## monoclinic HfO2, tungsten incorporated on the hafnium sublattice adjacent to the oxygen self-interstitial (W_Hf–O_i), charge +1, spin 1/2, about C1 symmetry, nucleus: Hf with 7 O at 2.05 to 2.27 Å, 3.05 Å from the atom with the most spin
r2SCAN on HSE06 geometries results
remark: this charge is never the stable one; the isotropic part lacks core polarization
isotropic ¹⁷⁷Hf hyperfine coupling a: -10.6 MHz
axial ¹⁷⁷Hf hyperfine coupling b (A∥ = a + 2b): -0.36 MHz